Computed values

With ωB97M-V/SMD//B3LYP-D4 with no outer waters, we obtain for aqueous [Ge(C4H4O6)(OH)2(H2O)] (trigonal bipyramidal, singlet, ligand bound by 1 alcohol O and 1 carboxyl O, protonated at alcohol O and carboxyl O; ligand, in any protonation state: L-tartrate) a Ge charge in Knizia's intrinsic atomic orbital scheme of 1.75 e, an intrinsic atomic orbital charge on the L-tartrate ligand of -1.11 e, a total IAO partial charge of the H₂O ligand of 0.24 e, an average IAO charge per hydroxide ligand of -0.44 e and an IAO charge on the most positive H of 0.455 e.

Calculations on aqueous [Ge(C2O4)(OH)4]²⁻ (octahedral, singlet, ligand bound by 2 carboxyl O; ligand, in any protonation state: oxalate) with ωB97M-V/SMD//B3LYP-D4 with no outer waters yield a Ge charge in Knizia's intrinsic atomic orbital scheme of 1.67 e, an intrinsic atomic orbital charge on the oxalate ligand of -1.45 e, an average IAO charge per hydroxide ligand of -0.56 e and an IAO charge on the most positive H of 0.386 e.

With ωB97M-V/SMD//B3LYP-D4 with no outer waters, we obtain for the [Ge(C3H2O4)2(H2O)2] species in an aqueous medium (octahedral, singlet, ligand bound by 4 carboxyl O; ligand, in any protonation state: malonate) a Ge charge in Knizia's intrinsic atomic orbital scheme of 1.72 e, a mean intrinsic atomic orbital charge per malonate ligand of -1.14 e, a mean q_IAO per H₂O ligand of 0.28 e and an IAO charge on the most positive H of 0.462 e.